Calculated properties

Q: What does TM give for YZr$_{2}$N$_{3}$ (I4/mmm) (remark: doubtful: it includes the strain energy of another functional's geometry)?
A: The heat of formation is -1.8 eV atom⁻¹.

Task: estimate the r2SCAN result for ZnHgIn8Sb8Se2 (Cm) (remark: doubtful: it includes the strain energy of another functional's geometry).
Answer: heat of formation -0.3 eV atom⁻¹

Task: estimate the HSE06 result for ordered Zr$_{0.5}$Ti$_{0.5}$VN$_{2}$ (R$\bar{3}$m).
Answer: heat of formation -1.4 eV atom⁻¹

Q: What does HSE06 give for Ti$_{3}$VC$_{2}$Sb$_{2}$ (P3m1) (remark: doubtful: it includes the strain energy of another functional's geometry)?
A: The heat of formation is -0.7 eV atom⁻¹.

Task: estimate the PBEsol result for MgSc$_{4}$C$_{2}$S (P$\bar{6}$m2).
Answer: heat of formation -0.9 eV atom⁻¹

Q: What does LDA give for ordered ZrSe$_{1.75}$S$_{0.25}$ (R3m) (remark: doubtful: it includes the strain energy of another functional's geometry)?
A: The heat of formation is -1.3 eV atom⁻¹.

Q: What does LDA give for IrP$_{2}$ (P2$_{1}$/c) (remark: doubtful: it includes the strain energy of another functional's geometry)?
A: The heat of formation is -0.8 eV atom⁻¹.

Task: estimate the r2SCAN result for CaCdPH (P63mc).
Answer: heat of formation -0.7 eV atom⁻¹

Q: What does MACE-MPA-0 (machine-learned potential) give for Cu$_{2}$TiSeTe$_{2}$ (Cmc2$_{1}$)?
A: The heat of formation is -0.4 eV atom⁻¹.

Task: estimate the SCAN+rVV10 result for CuSbTe (Pnma) (remark: doubtful: it includes the strain energy of another functional's geometry).
Answer: heat of formation 0.0 eV atom⁻¹

Q: What does SevenNet-0 (machine-learned potential) give for Cu$_{3}$Ga$_{3}$S$_{2}$O$_{4}$ (P$\bar{1}$)?
A: The heat of formation is -1.0 eV atom⁻¹.

Task: estimate the MS0 result for ordered In$_{0.6}$Ga$_{0.4}$As$_{0.6}$P$_{0.2}$Sb$_{0.2}$ (Cm) (remark: doubtful: it includes the strain energy of another functional's geometry).
Answer: heat of formation -0.2 eV atom⁻¹

Q: What does r2SCAN+SOC give for ordered In$_{2.5}$Ga$_{0.5}$N$_{2}$Sb (Cm) (remark: doubtful: it includes the strain energy of another functional's geometry)?
A: The heat of formation is 0.0 eV atom⁻¹.

Task: estimate the rVV10 result for a 2D form of Sc$_{3}$CF$_{3}$ (R$\bar{3}$) (1 layer).
Answer: heat of formation -2.5 eV atom⁻¹

Task: estimate the BEEF-vdW result for MnP-type NiGe (remark: doubtful: it includes the strain energy of another functional's geometry).
Answer: heat of formation -0.2 eV atom⁻¹

Task: estimate the PET-MAD-S 1.6 (machine-learned potential) result for Pt8PdAl2 (C2/m).
Answer: heat of formation -0.5 eV atom⁻¹

Q: What does PET-OMat-S (machine-learned potential) give for Ti6PtGe2 (P-62m)?
A: The heat of formation is -0.6 eV atom⁻¹.

Task: estimate the HSE06+D3(BJ) result for ZrSn4S10 (C2/m) (remark: doubtful: it includes the strain energy of another functional's geometry).
Answer: heat of formation -0.8 eV atom⁻¹

Q: What does HSE06 give for TaPt4 (I4/m) (remark: doubtful: it includes the strain energy of another functional's geometry)?
A: The heat of formation is -0.7 eV atom⁻¹.

Task: estimate the r2SCAN+SOC result for CaRhP (I41md) (remark: doubtful: it includes the strain energy of another functional's geometry).
Answer: heat of formation -1.1 eV atom⁻¹

Task: estimate the PET-MAD-S 1.6+D3(BJ) (machine-learned potential) result for ordered Cs$_{0.8}$K$_{0.2}$Au (P4/mmm).
Answer: heat of formation -0.3 eV atom⁻¹

Task: estimate the vdW-DF-C09 result for Sr$_{2}$CuS$_{3}$ (Immm).
Answer: heat of formation -1.7 eV atom⁻¹

Q: What does r2SCAN+D3(BJ) give for ZrS2Br2 (C2/m)?
A: The heat of formation is -1.5 eV atom⁻¹.

Task: estimate the optPBE-vdW result for ordered TaMo$_{0.5}$W$_{0.5}$S$_{4}$ (Pmm2).
Answer: heat of formation -1.1 eV atom⁻¹